## glassy InGaZnO4, Ga atom (bonded to 4 O at 1.80 to 1.92 Å), defect-free, melt-quenched sample 4
DFT (r2SCAN) results
remark: such values missed their lab check; a learned potential made the glass
quadrupole coupling C_Q of ⁷¹Ga: 22.3 MHz
field-gradient asymmetry η: 0.68

## amorphous Ga2O3, Ga atom (bonded to 4 O; 3.36 Å from the defect) at an O vacancy (charge 0; the missing O was bonded to 3 Ga; nearest metals Ga at 1.6 Å, Ga at 1.6 Å, Ga at 1.9 Å, Ga at 3.4 Å and Ga at 3.5 Å)
LAK on r2SCAN geometries results
remark: such values missed their lab check; a learned potential made the glass
quadrupole coupling C_Q of ⁷¹Ga: -8.8 MHz